When Ti4Co3Pd in #166 is calculated with PBEsol, the second-order elastic constant C13 is 135.7 GPa, the second-order elastic constant C33 is 243.3 GPa, the second-order elastic constant C44 is 30.32 GPa, the maximum atom-resolved spin moment is 0.592 μB, the Poisson's ratio (Voigt–Reuss–Hill average) is 0.427 and the polycrystalline longitudinal elastic wave velocity vl is 5.361 km s⁻¹.

When the (110) surface of Rh8Ni in I4/mmm (11.3 Å film) is calculated with PBEsol, the mean density of states in a window of roughly ±0.2 eV centred on EF is 1.639 states/eV per atom.

When Zn12SiGe5O24 in #1 is calculated with rigid-ion Morse (force field) (remark: doubtful: the cell isn't fully relaxed), the V/N is 13.1 Å^3/atom.

When Sc3Pd2In3(10-10) in #189 (thickness t = 12.8 Å) is calculated with optB88-vdW (remark: doubtful: it includes the strain energy of another functional's geometry), the surface energy σ is 1.50 J/m^2.

When Rh3Ni in #47 is calculated with r2SCAN, the mean density of states in a window of roughly ±0.4 eV centred on EF is 1.517 states/eV per atom.

When VW4Si10(001) in #69 (thickness t = 11.3 Å) is calculated with N12, the WF is 4.09 eV.

We ran PBEsol on HfGeO4(100) in #125 (thickness t = 10.2 Å) and found that its theoretical energy gap is 3.50 eV.

We ran r2SCAN on Zn2SeMoO7 in #4 and found that its theoretical widest DOS gap near the Fermi level EF is 4.155 eV and its theoretical energy separation between the highest filled and lowest empty states is 4.155 eV.

When TiRu2Ni3Al4(110) in #99 (thickness t = 4.2 Å) is calculated with HSE06, the WF is 4.61 eV.

We ran r2SCAN+D3(BJ) on Cd substituting for Ga (site 1 of 8) in Ga8TeSe4S3 in P3m1 (1 in 24) and found that its cell parameter a is 3.750 Å, its unit-cell parameter c is 31.60 Å, its average nearest-neighbor distance at the 4-coordinate dopant site is 2.549 Å and its relative change in volume per atom is -0.104 %.

We ran TM on a Ni_Pt center in Y2PtSi3 in #191 (1 in every 4 substituted) and found that its substitution energy is 0.85 eV.

When an Au_Ru center (site 3 of 5) in Ru9Ir in #187 (11.1% Au substitution) is calculated with SCAN+rVV10 (remark: doubtful: the average over energy may be far from the value at the Fermi level itself, and can even change the other way), the mean density of states in a window of roughly ±0.4 eV centred on EF is 0.787 states/eV per atom.

We ran PBEsol on a V_Bi× center in Rh2AsBi in #14 (32 atoms/cell) and found that its mean density of states in a window of roughly ±0.4 eV centred on EF is 0.545 states/eV per atom.

We ran PBEsol on a neutral Ti interstitial in Ti2MoC2Si in P-6m2 (48-atom cell) and found that its mean density of states in a window of roughly ±0.4 eV centred on EF is 0.393 states/eV per atom.

When Mg3VRh4 in R-3m is calculated with r2SCAN+rVV10, the mean density of states in a window of roughly ±0.4 eV centred on EF is 0.425 states/eV per atom.

We ran HISS on a V_B× center (3-fold site) in CaW2B6 in #71 (27 atoms/cell) and found that its mean density of states in a window of roughly ±0.4 eV centred on EF is 0.241 states/eV per atom.